Calculated properties

HgBeS$_{2}$ in P3m1 / PET-MAD-S 1.6 (machine-learned potential) / formation energy from the elements: -0.60 eV per atom